First-principles data

| formula | case | functional | result |
|---|---|---|---|
| surface obtained by adding 7.2 N atoms per nm² to bare Mo(110) | recoil ejection of MoN from the surface, kick along the outward normal to the group MoN as a whole with ligands that it shared with its neighbours, which has 10 Mo-Mo, 1 Mo-N and 2 N-Mo bonds to the surface and whose Mo lies 1.01 Å below the highest atom, 0.84 nm² cell at 0 K, one trajectory after a recoil of 16.71 eV, the departing fragment being the kicked atoms with any ligands that hung on them, less any that have broken away | r2SCAN molecular dynamics | drag-back force on the escaping fragment at 9.68 fs 5.72 eV/Å; drag-back force on the escaping fragment at 20.18 fs 5.51 eV/Å; drag-back force on the escaping fragment at 31.38 fs 4.54 eV/Å; drag-back force on the escaping fragment at 45.46 fs 4.86 eV/Å; drag-back force on the escaping fragment at 60.74 fs -0.07 eV/Å; drag-back force on the escaping fragment at 76.95 fs 0.69 eV/Å |
| monoclinic HfO₂(1̄11), initially bare, with O replaced by 2 F at 1.5 per nm² | recoil ejection of HfF from the surface, kick along the outward normal to the group HfF as a whole with ligands that it shared with its neighbours, which has 6 Hf-O and 1 F-Hf bonds to the surface and whose Hf lies 1.93 Å below the highest atom, 1.31 nm² cell at 0 K, one trajectory after a recoil of 25.41 eV, the departing fragment being the kicked atoms with any ligands that hung on them, less any that have broken away | r2SCAN molecular dynamics | drag-back force on the escaping fragment at 90.25 fs 2.93 eV/Å; drag-back force on the escaping fragment at 108.13 fs 5.88 eV/Å; drag-back force on the escaping fragment at 130.89 fs -0.15 eV/Å; drag-back force on the escaping fragment at 155.18 fs 0.24 eV/Å; drag-back force on the escaping fragment at 177.11 fs 4.13 eV/Å; drag-back force on the escaping fragment at 205.31 fs -0.62 eV/Å |